Computed values

When HfTaMoRu (P4mm, tetragonal) is calculated with SevenNet-l3i5 (machine-learned potential), the frequency of the lowest Γ-point optical mode (negative values denote imaginary frequencies) is 66.87 cm-1. We ran HISS on ordered Cd₀.₄Hg₀.₆Se (R3m, rhombohedral) and found that its average volume per atom is 29 Å3/atom. When TiIrCu₂ (P4/mmm, tetragonal) is calculated with HSE06, the computed bandgap energy is 0.0 eV. We ran r2SCAN+D3(BJ)-ATM on double perovskite Ba2ScNbO6 (Fm-3m) (remark: without LO-TO splitting) and found that its ω_max(Γ) is 801 cm-1.